First-principles data

DFT-r2SCAN gives GaAlAs2 (P-4m2) with Si on 3.12% of the As sites (6.8×10²⁰ cm⁻³) (ordered alloy, periodic array of neutral dopants, at the undoped r2SCAN lattice, no spin-orbit coupling) (remark: not checked against measurements) an energy of the zone-centre electron valley measured from the conduction-band edge, without doping of 0.074 eV, a doping shift ΔE_Γ − ΔE_c of the CB valley at Γ relative to the band edge of 0.019 eV, an energy of the conduction-band valley at fractional position 0.94 along the Γ→M line relative to the conduction-band minimum, undoped host of 0.304 eV and a change on doping of the conduction-band valley energy at 0.94 from Γ to M relative to E_C of -0.016 eV.
TASK on r2SCAN geometries gives GaAlAs₂ (space group P-4m2) with 12.5% of the Al atoms replaced by Cd (1.4×10²¹ cm⁻³) (ordered alloy, periodic array of neutral dopants, at the undoped r2SCAN lattice, no spin-orbit coupling) (remark: not checked against measurements) an energy of the zone-centre electron valley measured from the conduction-band edge, without doping of 0.159 eV, a doping shift ΔE_Γ − ΔE_c of the CB valley at Γ relative to the band edge of -0.031 eV, an energy of the conduction-band valley at fractional position 0.94 along the Γ→M line relative to the conduction-band minimum, undoped host of 0.352 eV and a change on doping of the conduction-band valley energy at 0.94 from Γ to M relative to E_C of 0.049 eV.
TASK on r2SCAN geometries gives GaAlAs2 (P-4m2) with Se on 1.56% of the As sites (3.4×10²⁰ cm⁻³) (ordered alloy, periodic array of neutral dopants, at the undoped r2SCAN lattice, no spin-orbit coupling) (remark: not checked against measurements) an energy of the zone-centre electron valley measured from the conduction-band edge, without doping of 0.161 eV, a doping shift ΔE_Γ − ΔE_c of the CB valley at Γ relative to the band edge of -0.009 eV, an energy of the conduction-band valley at fractional position 0.94 along the Γ→M line relative to the conduction-band minimum, undoped host of 0.354 eV and a change on doping of the conduction-band valley energy at 0.94 from Γ to M relative to E_C of 0.011 eV.